First-principles data

Calculations on Au substituting for Ni in L12 Ni3Fe (Pm-3m) (1 in 24) with rev-vdW-DF2 yield a density of states N(E) averaged over approximately E$_{F}$ ± 0.4 eV of 0.974 states/eV per atom, a spin polarization ratio near the Fermi energy of -63.47 %, a total magnetic moment per cell of 36.72 μB and a largest single-site spin moment (m$_{max}$) of 2.859 μB.
With r²SCAN, we obtain for a neutral Zn-on-Bi antisite (Zn$_\text{Bi}$) in Pd$_{6}$ZnBi (P4/mmm, No. 123) (cell size N$_{atoms}$ = 32) a density of states N(E) averaged over approximately E$_{F}$ ± 0.4 eV of 0.736 states/eV per atom.
Calculations on an O-for-N substitution (O$_\text{N}$) (site 6 of 7) in HfZr$_{5}$TiN$_{7}$ (Cm, No. 8) (substitution level 1/21) with GGA-PBEsol yield a density of states N(E) averaged over approximately E$_{F}$ ± 0.4 eV of 0.343 states/eV per atom.
With HSE, we obtain for the (110) surface of SnS (I4/m) (11.8 Å film) an avg. NN distance r$_{NN}$ of 2.577 angstrom, an extent of the slab's atomic coordinates along the surface normal of 11.25 angstrom and a separation of the closest pair of atoms of 2.567 angstrom.
Calculations on the (010) surface of SrAu2SnS4 (I222) (7.6 Å film) with PBEsol+D3 (remark: doubtful: it includes the strain energy of another functional's geometry) yield a γ$_{surf}$ of 0.68 J/m^2.
With r²SCAN, we obtain for Hf$_{6}$TiMoC$_{6}$N$_{2}$ (Imm2, No. 44) a formation energy of -1.25 eV per atom.
Calculations on the (0001) facet of Ti$_{2}$Ni$_{2}$Zn$_{3}$ (R-3m, No. 166) (d$_{slab}$ = 12.4 Å) with r²SCAN yield a γ$_{surf}$ of 1.33 J/m^2.
With HSE, we obtain for the (010) facet of BaZnIn (C2/m, No. 12) (d$_{slab}$ = 5.0 Å) (remark: doubtful: it includes the strain energy of another functional's geometry) a γ$_{surf}$ of 0.53 J/m^2.
With r²SCAN, we obtain for the (11-20) surface of SrZrPI (R3m) (6.1 Å film) an avg. NN distance r$_{NN}$ of 2.777 angstrom, an extent of the slab's atomic coordinates along the surface normal of 4.532 angstrom and a separation of the closest pair of atoms of 2.512 angstrom.
With HSE06+D3(BJ), we obtain for Ta$_{2}$CSe$_{2}$ (C2/m, No. 12) an average volume per atom of 16.2 Å³/atom.
Calculations on Au substituting for Nb in fergusonite YNbO4 (C2/c) (1 in 8) with r2SCAN+D3(BJ) yield a calculated largest spacing between adjacent energy levels near the Fermi level of 1.913 eV and a calculated HOMO-LUMO energy gap ΔE$_{HL}$ of 1.913 eV. In the lab, undoped YNbO4 (C2/c) shows an optical gap of 4.4 eV (luminescence excitation spectrum).
Calculations on a La-for-U substitution (La$_\text{U}$) in UReB$_{3}$ (P6$_{3}$/mmc, No. 194) (substitution level 1/6) with r²SCAN yield a density of states N(E) averaged over approximately E$_{F}$ ± 0.4 eV of 0.466 states/eV per atom.
With LDA+U, we obtain for a neutral missing Cr atom (Va$_\text{Cr}$) (next to 8 V) in V$_{3}$Cr$_{5}$ (P4/mmm, No. 123) (cell size N$_{atoms}$ = 32) a density of states N(E) averaged over approximately E$_{F}$ ± 0.4 eV of 0.766 states/eV per atom.
With r²SCAN, we obtain for the (010) facet of Ba$_{3}$Ag$_{2}$Sn$_{2}$ (C2/m, No. 12) (d$_{slab}$ = 7.4 Å) a work function of 2.88 eV.
Calculations on a Re-for-Ta substitution (Re$_\text{Ta}$) in tantalum diboride (P-3m1, No. 164) (substitution level 1/18) with HSE yield a density of states N(E) averaged over approximately E$_{F}$ ± 0.4 eV of 0.291 states/eV per atom.
With rev-vdW-DF2, we obtain for a neutral missing Ti atom (v$_\text{Ti}$) in WTi$_{2}$SnS$_{8}$ (C2/m, No. 12) (cell size N$_{atoms}$ = 36) a density of states N(E) averaged over approximately E$_{F}$ ± 0.4 eV of 0.344 states/eV per atom.
Calculations on a neutral missing Ti atom (v$_\text{Ti}$) in lithium titanium pyrophosphate (P2$_{1}$, No. 4) (44-atom cell, μ$_{i}$ = μ$_{i}$(pure element)) with GGA-PBEsol (remark: doubtful: a label or description may not fit the structure that was computed) yield a formation energy E$_{f}$ of 3.15 eV.
With rev-vdW-DF2, we obtain for a neutral Mg-on-Au antisite (Mg$_\text{Au}$) in CaMg$_{4}$Au$_{2}$ (P4$_{2}$/mnm, No. 136) (cell size N$_{atoms}$ = 28) a density of states N(E) averaged over approximately E$_{F}$ ± 0.4 eV of 0.428 states/eV per atom.
Calculations on PdNi2B (Cmcm) with HSE12+SOC (remark: doubtful: it relaxed to a cell whose proportions differ from the given one's by over 8%) yield a calculated bandgap of 0.00 eV.
With r²SCAN, we obtain for V16SiC4 (C2/m) a density of states N(E) averaged over approximately E$_{F}$ ± 0.4 eV of 0.723 states/eV per atom.
With r2SCAN+SOC, we obtain for the (010) facet of Ag$_{3}$Zn$_{3}$Ga$_{2}$ (C2/m, No. 12) (d$_{slab}$ = 8.5 Å) (remark: doubtful) a density of states N(E) averaged over approximately E$_{F}$ ± 0.2 eV of 0.232 states/eV per atom.
Calculations on a Br-for-I substitution (Br$_\text{I}$) (2-fold site) in a sheet of scandium oxyiodide (12.5% Br doping) with optB88-vdW (remark: doubtful) yield a valence band maximum below the vacuum level of 6.02 eV.
With revM06, we obtain for hexagonal tungsten disilicide (P6$_{2}$22, No. 180) a calculated largest spacing between adjacent energy levels near the Fermi level of 1.876 eV and a calculated HOMO-LUMO energy gap ΔE$_{HL}$ of 1.876 eV. As measured, WSi2 (hexagonal, P6222) has a band gap of 0.4 eV (film, resistivity vs temperature).
Calculations on an As-for-Si substitution (As$_\text{Si}$) in Ti$_{2}$RhSi$_{2}$ (P4/mbm, No. 127) (substitution level 1/12) with rev-vdW-DF2 yield a density of states N(E) averaged over approximately E$_{F}$ ± 0.4 eV of 0.587 states/eV per atom.
Calculations on an O-for-N substitution (O$_\text{N}$) in Zr$_{3}$GeN (Cmcm, No. 63) (substitution level 1/6) with GGA-PBEsol yield a substitution energy E$_{sub}$ of -1.54 eV.
Calculations on a Sn-for-In substitution (Sn$_\text{In}$) in indium bismuthide (P-6m2, No. 187) (substitution level 1/18) with r²SCAN yield a lattice parameter a of 3.462 angstrom, a cell length c of 5.748 angstrom, a mean dopant-site bond length (CN = 12) of 3.428 angstrom and a relative change in volume per atom of 1.152 %.
With HSE, we obtain for an In-for-Zr substitution (In$_\text{Zr}$) in K$_{2}$SnZrSe$_{4}$ (P2/m, No. 10) (substitution level 1/4) (remark: doubtful) a substitution energy E$_{sub}$ of 3.08 eV.
With SCAN+rVV10, we obtain for a neutral missing O atom (v$_\text{O}$) in NpOSe (P4/nmm, No. 129) (cell size N$_{atoms}$ = 24) a density of states N(E) averaged over approximately E$_{F}$ ± 0.4 eV of 1.887 states/eV per atom, a spin polarization ratio near the Fermi energy of 99.94 %, a total magnetic moment per cell of 26 μB and a largest single-site spin moment (m$_{max}$) of 3.529 μB.
Calculations on the (010) facet of ordered In$_{0.8}$Ga$_{0.2}$As$_{0.6}$Sb$_{0.4}$ (Cm, No. 8) (d$_{slab}$ = 6.6 Å) with N12-SX yield a calculated bandgap of 0.91 eV.
With GGA-PBEsol, we obtain for a Ge-for-Si substitution (Ge$_\text{Si}$) in Hf$_{3}$Si$_{2}$ (P4/mbm, No. 127) (substitution level 1/12) a density of states N(E) averaged over approximately E$_{F}$ ± 0.4 eV of 0.651 states/eV per atom.
Calculations on the (100) surface of CdHg2Zn2Te5 (C2) (20.0 Å film) with vdW-DF3-opt2 yield a valence band maximum below the vacuum level of 5.46 eV.
Calculations on a (010) film of AuAg4Sn (about 9 Å thick (on the ordered crystal's own axes), with Ga for the outermost Sn) with HSEsol yield a work function of 4.10 eV.